DFT results

According to DFT (r2SCAN), CoFe4PtSi2 [P-4m2] has a plasma frequency of 5.12 eV, a rms Fermi velocity of 7.66 ×10⁵ m/s, a resistivity times mean free path of 15.0 ×10⁻¹⁶ Ω m², a lowest plasma frequency of 5.00 eV, a highest plasma frequency of 5.17 eV and a resistivity times mean free path along best axis of 14.5 ×10⁻¹⁶ Ω m². According to DFT (r2SCAN), Zr3TiRh2 [P4/mmm] has a plasma frequency of 3.34 eV, a rms Fermi velocity of 3.27 ×10⁵ m/s, a resistivity times mean free path of 16.1 ×10⁻¹⁶ Ω m², a lowest plasma frequency of 2.37 eV, a highest plasma frequency of 3.73 eV and a resistivity times mean free path along best axis of 13.0 ×10⁻¹⁶ Ω m². According to DFT (r2SCAN), FeHf6Zn2 [P-62m] has a plasma frequency of 2.86 eV, a rms Fermi velocity of 2.38 ×10⁵ m/s, a resistivity times mean free path of 16.4 ×10⁻¹⁶ Ω m², a lowest plasma frequency of 1.82 eV, a highest plasma frequency of 4.22 eV and a resistivity times mean free path along best axis of 8.93 ×10⁻¹⁶ Ω m². According to DFT (r2SCAN), Zr4RhZn [P4/mmm] has a plasma frequency of 3.78 eV, a rms Fermi velocity of 4.04 ×10⁵ m/s, a resistivity times mean free path of 14.9 ×10⁻¹⁶ Ω m², a lowest plasma frequency of 2.97 eV, a highest plasma frequency of 4.12 eV and a resistivity times mean free path along best axis of 12.6 ×10⁻¹⁶ Ω m². At the DFT (r2SCAN) level, Al14GaSi [Amm2] shows a plasma frequency of 9.30 eV, a rms Fermi velocity of 11.9 ×10⁵ m/s, a resistivity times mean free path of 7.21 ×10⁻¹⁶ Ω m², a lowest plasma frequency of 8.97 eV, a highest plasma frequency of 9.72 eV and a resistivity times mean free path along best axis of 7.01 ×10⁻¹⁶ Ω m². According to DFT (r2SCAN), InMg2Ni2 [Immm] has a plasma frequency of 5.52 eV, a rms Fermi velocity of 6.69 ×10⁵ m/s, a resistivity times mean free path of 11.6 ×10⁻¹⁶ Ω m², a lowest plasma frequency of 4.20 eV, a highest plasma frequency of 6.56 eV and a resistivity times mean free path along best axis of 8.17 ×10⁻¹⁶ Ω m². At the DFT (r2SCAN) level, AlB5Ni12 [Immm] shows a plasma frequency of 2.49 eV, a rms Fermi velocity of 2.28 ×10⁵ m/s, a resistivity times mean free path of 19.6 ×10⁻¹⁶ Ω m², a lowest plasma frequency of 2.27 eV, a highest plasma frequency of 2.69 eV and a resistivity times mean free path along best axis of 17.9 ×10⁻¹⁶ Ω m². According to DFT (r2SCAN), Ge2LaPd3 [P63/mmc] has a plasma frequency of 5.15 eV, a rms Fermi velocity of 6.54 ×10⁵ m/s, a resistivity times mean free path of 12.6 ×10⁻¹⁶ Ω m², a lowest plasma frequency of 3.43 eV, a highest plasma frequency of 5.82 eV and a resistivity times mean free path along best axis of 10.1 ×10⁻¹⁶ Ω m². According to DFT (r2SCAN), Y6CoPd2 [P21/c] has a plasma frequency of 1.82 eV, a rms Fermi velocity of 1.96 ×10⁵ m/s, a resistivity times mean free path of 31.1 ×10⁻¹⁶ Ω m², a lowest plasma frequency of 1.76 eV, a highest plasma frequency of 1.88 eV and a resistivity times mean free path along best axis of 28.2 ×10⁻¹⁶ Ω m². At the DFT (r2SCAN) level, GaPd2Pt [P4/mmm] shows a plasma frequency of 4.79 eV, a rms Fermi velocity of 3.77 ×10⁵ m/s, a resistivity times mean free path of 9.05 ×10⁻¹⁶ Ω m², a lowest plasma frequency of 4.73 eV, a highest plasma frequency of 4.93 eV and a resistivity times mean free path along best axis of 8.62 ×10⁻¹⁶ Ω m². At the DFT (r2SCAN) level, Hf3P2Ru3Si [P-62m] shows a plasma frequency of 3.60 eV, a rms Fermi velocity of 4.05 ×10⁵ m/s, a resistivity times mean free path of 16.4 ×10⁻¹⁶ Ω m², a lowest plasma frequency of 2.65 eV, a highest plasma frequency of 4.98 eV and a resistivity times mean free path along best axis of 8.77 ×10⁻¹⁶ Ω m². According to DFT (r2SCAN), LaY2ScO [P4/mmm] has a plasma frequency of 2.48 eV, a rms Fermi velocity of 2.53 ×10⁵ m/s, a resistivity times mean free path of 22.3 ×10⁻¹⁶ Ω m², a lowest plasma frequency of 2.11 eV, a highest plasma frequency of 2.65 eV and a resistivity times mean free path along best axis of 20.0 ×10⁻¹⁶ Ω m². At the DFT (r2SCAN) level, Mg6PdZn5 [P2/m] shows a plasma frequency of 6.68 eV, a rms Fermi velocity of 10.4 ×10⁵ m/s, a resistivity times mean free path of 12.1 ×10⁻¹⁶ Ω m², a lowest plasma frequency of 6.01 eV, a highest plasma frequency of 7.10 eV and a resistivity times mean free path along best axis of 10.9 ×10⁻¹⁶ Ω m². According to DFT (r2SCAN), ScMgPd2Al2 [P-3m1] has a plasma frequency of 5.82 eV, a rms Fermi velocity of 6.81 ×10⁵ m/s, a resistivity times mean free path of 10.3 ×10⁻¹⁶ Ω m², a lowest plasma frequency of 5.78 eV, a highest plasma frequency of 5.84 eV and a resistivity times mean free path along best axis of 10.2 ×10⁻¹⁶ Ω m². At the DFT (r2SCAN) level, MnNbTi [I4mm] shows a plasma frequency of 4.78 eV, a rms Fermi velocity of 3.56 ×10⁵ m/s, a resistivity times mean free path of 8.68 ×10⁻¹⁶ Ω m², a lowest plasma frequency of 3.91 eV, a highest plasma frequency of 5.16 eV and a resistivity times mean free path along best axis of 7.58 ×10⁻¹⁶ Ω m². According to DFT (r2SCAN), AlCu3 [Pnma] has a plasma frequency of 6.77 eV, a rms Fermi velocity of 8.47 ×10⁵ m/s, a resistivity times mean free path of 9.54 ×10⁻¹⁶ Ω m², a lowest plasma frequency of 6.59 eV, a highest plasma frequency of 7.01 eV and a resistivity times mean free path along best axis of 8.52 ×10⁻¹⁶ Ω m². At the DFT (r2SCAN) level, LaNi6Ga6 [Immm] shows a plasma frequency of 3.50 eV, a rms Fermi velocity of 3.50 ×10⁵ m/s, a resistivity times mean free path of 15.6 ×10⁻¹⁶ Ω m², a lowest plasma frequency of 2.55 eV, a highest plasma frequency of 4.82 eV and a resistivity times mean free path along best axis of 9.47 ×10⁻¹⁶ Ω m². At the DFT (r2SCAN) level, Rh2SnSi [Pmmn] shows a plasma frequency of 5.42 eV, a rms Fermi velocity of 8.01 ×10⁵ m/s, a resistivity times mean free path of 14.0 ×10⁻¹⁶ Ω m², a lowest plasma frequency of 4.10 eV, a highest plasma frequency of 6.20 eV and a resistivity times mean free path along best axis of 11.1 ×10⁻¹⁶ Ω m². At the r²SCAN+rVV10 level, Ba2Ca2Sb2F [I4/mmm] shows a plasma frequency of 1.34 eV, a rms Fermi velocity of 1.95 ×10⁵ m/s, a resistivity times mean free path of 63.9 ×10⁻¹⁶ Ω m², a lowest plasma frequency of 1.11 eV, a highest plasma frequency of 1.44 eV and a resistivity times mean free path along best axis of 57.5 ×10⁻¹⁶ Ω m². At the DFT (r2SCAN) level, Ti2NiPt [Pmmn] shows a plasma frequency of 2.79 eV, a rms Fermi velocity of 3.31 ×10⁵ m/s, a resistivity times mean free path of 23.3 ×10⁻¹⁶ Ω m², a lowest plasma frequency of 1.91 eV, a highest plasma frequency of 3.50 eV and a resistivity times mean free path along best axis of 16.4 ×10⁻¹⁶ Ω m². According to r²SCAN+rVV10, Au2Bi8Rh [C2/m] has a plasma frequency of 3.43 eV, a rms Fermi velocity of 5.30 ×10⁵ m/s, a resistivity times mean free path of 23.8 ×10⁻¹⁶ Ω m², a lowest plasma frequency of 3.20 eV, a highest plasma frequency of 3.69 eV and a resistivity times mean free path along best axis of 21.5 ×10⁻¹⁶ Ω m². At the DFT (r2SCAN) level, Ge2InPt2 [C2/m] shows a plasma frequency of 4.85 eV, a rms Fermi velocity of 8.57 ×10⁵ m/s, a resistivity times mean free path of 18.5 ×10⁻¹⁶ Ω m², a lowest plasma frequency of 4.45 eV, a highest plasma frequency of 5.17 eV and a resistivity times mean free path along best axis of 16.3 ×10⁻¹⁶ Ω m². At the DFT (r2SCAN) level, Ge2Ru2Sc [I4/mmm] shows a plasma frequency of 4.28 eV, a rms Fermi velocity of 4.89 ×10⁵ m/s, a resistivity times mean free path of 14.0 ×10⁻¹⁶ Ω m², a lowest plasma frequency of 3.80 eV, a highest plasma frequency of 5.12 eV and a resistivity times mean free path along best axis of 9.92 ×10⁻¹⁶ Ω m². At the r²SCAN+rVV10 level, MnNa3Np2Te6 [C2/m] shows a plasma frequency of 1.06 eV, a rms Fermi velocity of 2.48 ×10⁵ m/s, a resistivity times mean free path of 123 ×10⁻¹⁶ Ω m², a lowest plasma frequency of 0.33 eV, a highest plasma frequency of 1.33 eV and a resistivity times mean free path along best axis of 77.2 ×10⁻¹⁶ Ω m². According to DFT (r2SCAN), FeNi2 [C2/m] has a plasma frequency of 6.38 eV, a rms Fermi velocity of 4.57 ×10⁵ m/s, a resistivity times mean free path of 7.52 ×10⁻¹⁶ Ω m², a lowest plasma frequency of 5.86 eV, a highest plasma frequency of 7.24 eV and a resistivity times mean free path along best axis of 4.69 ×10⁻¹⁶ Ω m². According to DFT (r2SCAN), Cu5La2Pd5 [Pmmm] has a plasma frequency of 4.20 eV, a rms Fermi velocity of 5.56 ×10⁵ m/s, a resistivity times mean free path of 16.3 ×10⁻¹⁶ Ω m², a lowest plasma frequency of 3.20 eV, a highest plasma frequency of 5.58 eV and a resistivity times mean free path along best axis of 9.75 ×10⁻¹⁶ Ω m². According to DFT (r2SCAN), Cu2Pd7Sr3 [R-3m] has a plasma frequency of 2.96 eV, a rms Fermi velocity of 4.21 ×10⁵ m/s, a resistivity times mean free path of 25.2 ×10⁻¹⁶ Ω m², a lowest plasma frequency of 2.37 eV, a highest plasma frequency of 3.21 eV and a resistivity times mean free path along best axis of 21.5 ×10⁻¹⁶ Ω m². According to DFT (r2SCAN), Zn4Zr3 [I4/mmm] has a plasma frequency of 4.35 eV, a rms Fermi velocity of 4.82 ×10⁵ m/s, a resistivity times mean free path of 13.7 ×10⁻¹⁶ Ω m², a lowest plasma frequency of 2.62 eV, a highest plasma frequency of 5.00 eV and a resistivity times mean free path along best axis of 10.1 ×10⁻¹⁶ Ω m². At the DFT (r2SCAN) level, GaOY3 [Cmcm] shows a plasma frequency of 2.78 eV, a rms Fermi velocity of 3.54 ×10⁵ m/s, a resistivity times mean free path of 24.8 ×10⁻¹⁶ Ω m², a lowest plasma frequency of 0.72 eV, a highest plasma frequency of 4.38 eV and a resistivity times mean free path along best axis of 10.6 ×10⁻¹⁶ Ω m². According to DFT (r2SCAN), YPd2O4 [I41/a] has a plasma frequency of 2.73 eV, a rms Fermi velocity of 3.47 ×10⁵ m/s, a resistivity times mean free path of 26.9 ×10⁻¹⁶ Ω m², a lowest plasma frequency of 0.35 eV, a highest plasma frequency of 3.34 eV and a resistivity times mean free path along best axis of 18.2 ×10⁻¹⁶ Ω m². At the DFT (r2SCAN) level, HfCu7Al5 [Imm2] shows a plasma frequency of 4.75 eV, a rms Fermi velocity of 6.60 ×10⁵ m/s, a resistivity times mean free path of 15.1 ×10⁻¹⁶ Ω m², a lowest plasma frequency of 4.14 eV, a highest plasma frequency of 5.62 eV and a resistivity times mean free path along best axis of 11.1 ×10⁻¹⁶ Ω m². At the DFT (r2SCAN) level, Hf6MnZn5 [Immm] shows a plasma frequency of 2.37 eV, a rms Fermi velocity of 3.11 ×10⁵ m/s, a resistivity times mean free path of 27.9 ×10⁻¹⁶ Ω m², a lowest plasma frequency of 2.08 eV, a highest plasma frequency of 2.65 eV and a resistivity times mean free path along best axis of 23.1 ×10⁻¹⁶ Ω m².